First-principles data

Task: estimate the r²SCAN result for an O atom (bonded to 1 In and 2 Ga; 2.85 Å from the defect) at an O vacancy holding one H (charge -1; as H on metal; the missing O was bonded to 1 In and 2 Ga; nearest metals Ga at 1.8 Å, In at 2.4 Å, Ga at 2.8 Å, In at 3.4 Å and Ga at 3.5 Å) in amorphous indium gallium zinc oxide with an atomic ratio of In:Ga:Zn = 3:2:1 (remark: such values missed their lab check; a learned potential made the glass; it may ionize in a larger cell; metals trap two of the electrons, and in HSE06 such forms are almost never as stable as charge +1).
Answer: ¹⁷O NMR quadrupolar coupling parameter C_Q 5.67 MHz and asymmetry parameter η of the electric field gradient tensor 0.10

Task: estimate the LAK on r2SCAN geometries result for an O atom (neighbours Ga at 1.88 Å (which has 4 O), Ga at 1.92 Å (4 O), Ga at 1.95 Å (5 O); 2.45 Å from the defect) at an O vacancy holding one H (charge -1; as H on metal; the missing O was bonded to 2 Ga and 1 Zn; nearest metals Ga at 1.3 Å, Ga at 1.7 Å, Zn at 2.1 Å, Ga at 3.0 Å and Ga at 3.5 Å) in amorphous indium gallium zinc oxide with an atomic ratio of In:Ga:Zn = 1:4:1 (remark: such values missed their lab check; a learned potential made the glass; metals trap two of the electrons, and in HSE06 such forms are almost never as stable as charge +1).
Answer: ¹⁷O NMR quadrupolar coupling parameter C_Q 5.57 MHz and asymmetry parameter η of the electric field gradient tensor 0.36

Task: estimate the LAK on r2SCAN geometries result for an O atom (bonded to 2 Ga and 1 Zn; 3.08 Å from the defect) at interstitial H (charge +1; as a hydroxyl; nearest metals Ga at 2.5 Å, Zn at 2.6 Å, Ga at 3.2 Å, Zn at 3.3 Å and Ga at 3.3 Å) in amorphous Ga-Zn oxide (Ga:Zn = 2:1) (remark: such values missed their lab check; a learned potential made the glass; includes a lasting rearrangement of the glass).
Answer: ¹⁷O NMR quadrupolar coupling parameter C_Q 5.54 MHz

Task: estimate the LAK on r2SCAN geometries result for an O atom (bonded to 2 In and 1 Ga; 3.37 Å from the defect) at an O vacancy (charge 0; the missing O was bonded to 2 In and 2 Zn; nearest metals Zn at 1.6 Å, Zn at 1.8 Å, In at 1.8 Å, In at 2.5 Å and Zn at 3.7 Å) in amorphous indium gallium zinc oxide with an atomic ratio of In:Ga:Zn = 3:1:1 (remark: such values missed their lab check; a learned potential made the glass).
Answer: ¹⁷O NMR quadrupolar coupling parameter C_Q 3.73 MHz

Q: What does r²SCAN give for an O atom (bonded to 4 In; 3.83 Å from the defect) at interstitial H (charge -1; as H on metal; nearest metals In at 1.8 Å, In at 2.1 Å, In at 2.8 Å, Ga at 3.1 Å and In at 3.2 Å) in amorphous In-Ga-Zn oxide (In:Ga:Zn = 2:1:1) (remark: such values missed their lab check; a learned potential made the glass; usually not the lowest form at this charge)?
A: The ¹⁷O NMR quadrupolar coupling parameter C_Q is -3.10 MHz and the asymmetry parameter η of the electric field gradient tensor is 0.53.

Q: What does r2SCAN with semicore states give for an O atom (bonded to 2 In and 1 Ga at 1.86 to 2.18 Å) in amorphous indium gallium oxide with an atomic In:Ga ratio of 1:1 (defect-free, melt-quenched sample 5) (remark: such values missed their lab check; a learned potential made the glass)?
A: The ¹⁷O NMR quadrupolar coupling parameter C_Q is 5.43 MHz.

Task: estimate the r²SCAN result for an O atom (bonded to 3 In; 3.90 Å from the defect) at an O vacancy holding two H (charge 0; as two H on metals; the missing O was bonded to 3 In and 1 Zn; nearest metals In at 2.0 Å, In at 2.1 Å, In at 2.4 Å, Zn at 2.7 Å and In at 3.3 Å) in amorphous indium zinc oxide with an atomic In:Zn ratio of 2:1 (remark: such values missed their lab check; a learned potential made the glass).
Answer: ¹⁷O NMR quadrupolar coupling parameter C_Q 3.75 MHz and asymmetry parameter η of the electric field gradient tensor 0.49

Task: estimate the r²SCAN result for an O atom (bonded to 4 In; to 3 In without the defect; 1.98 Å from the defect) at interstitial H (charge -1; as a hydroxyl; nearest metals Ga at 2.4 Å, In at 2.5 Å, In at 2.7 Å, In at 2.9 Å and In at 3.0 Å) in amorphous indium gallium oxide with an atomic In:Ga ratio of 2:1 (remark: such values missed their lab check; a learned potential made the glass; the structure isn't a minimum in HSE06; it may ionize in a larger cell; metals trap two of the electrons, and in HSE06 such forms are almost never as stable as charge +1).
Answer: ¹⁷O NMR quadrupolar coupling parameter C_Q 3.37 MHz and asymmetry parameter η of the electric field gradient tensor 0.54